| crystal | space group | system | method | remark | transition-state energy E_TS for dissociative adsorption of N2 with the RPBE functional [eV] |
|---|---|---|---|---|---|
| Ti2C | Fd-3m | (100) surface | RPBE | on (100), next to Ti, at a higher saddle than the lowest, with the bond at 1.18 Å | -0.373 |
| WPt | Fd-3m, #227 | (111) face | RPBE | on the W3Pt side of (111), nearest to W, at a higher saddle than the lowest, with the bond at 1.16 Å | -0.041 |